DFT results

cubic ZrOs (Pm-3m), Co_Os, 25% Co
functional: PBE
lattice parameter along the a axis: 3.268 Å
mean dopant–neighbour distance over the 8 closest atoms: 2.831 Å
ΔV/V (per-atom volumes): -1.228 %

chalcopyrite CdSnAs2
functional: PBE
formation energy per atom: -0.1 eV per atom
expt.: formation enthalpy -60.7 kJ/mol, or -0.157 eV/atom